DFT results

- NaCl-type cerium monosulfide, (1 0 0) slab: r2SCAN surface energy per unit area 0.74 J/m²
- Ag1 Cd1 In1 Se3 in Cm: r2SCAN+rVV10 calculated energy band gap 0.18 eV
- NaCl-type protactinium nitride: the Boltzmann equation for a metal (on r2SCAN's electron-phonon coupling, with PBEsol's spin-orbit correction) r2SCAN electron mean free path at 300 K, including any spin-orbit correction 22.9 nm, phonon contribution to the electrical resistivity at 300 K at the r2SCAN level, with any spin-orbit coupling (SOC) correction included 6.30 μΩ·cm, ρ(300 K) for 8 nm × 8 nm wire (r2SCAN, SOC-corrected where applicable) 18.0 μΩ·cm, electron mean free time in the Drude model at 300 K 43.55 fs, resistivity anisotropy ρ_max/ρ_min (r2SCAN, with any spin-orbit correction) 1.00, phonon-limited resistivity at 300 K along the most conductive direction (r2SCAN, with any spin-orbit correction) 6.30 μΩ·cm
- Cd1 Cu2 Se4 Si1 in I-42m, (0 0 1) slab: r2SCAN (remark: may be polar) surface energy per unit area 1.06 J/m²
- Mo1 N3 Y1 in Pna21: r2SCAN+rVV10 formation enthalpy -1.14 eV per atom
- La1 O1 Si1 in P4/nmm: r2SCAN calculated energy band gap 0.00 eV
- O4 Sn1 V1 in Cmmm: r2SCAN+U shear modulus 117 GPa, tensile modulus 301 GPa
- Ge2 O6 Pb1 in P42/mnm, temperature: 300: Boltzmann equation in r2SCAN average κ_L at 300 K (BTE, r2SCAN) 11.49 W/(m K), lattice thermal conductivity along the least conductive direction at 300 K (BTE, r2SCAN) 11.30 W/(m K), lattice thermal conductivity anisotropy ratio κ_max/κ_min at 300 K (BTE, r2SCAN) 1.05, r2SCAN average phonon linewidth-to-frequency ratio at 300 K 1.6 %, off-diagonal share of κ_lat at 300 K with the r2SCAN meta-GGA 4.07 %